{"formula": "Hf1 Ni1 P1", "sg": "Pnma", "xc": "DFT-r2SCAN", "mismatch between the occupied Ni d states and those of Cu [eV]": 0.38}